Calculated properties

Q: What does DFT-r2SCAN give for tetragonal KBH4(100) surface (9.3 Å film)?
A: The electron affinity χ is 0.6 eV.

Task: estimate the DFT-PBEsol result for a titanium dopant on a bismuth site (Ti_Bi) (6-fold site) in Bi2MnTe4 in #2 (1 in 8) (remark: not the ground state; doubtful: the moment doesn't fit the electron count, so bands are partly filled on this k-mesh).
Answer: total spin magnetic moment of the cell 20.84 μ_B and largest atomic spin magnetic moment 4.288 μ_B